We ran SOGGA on TaMoNiAl (F-43m) and found that its calculated E_g is 0.00 eV.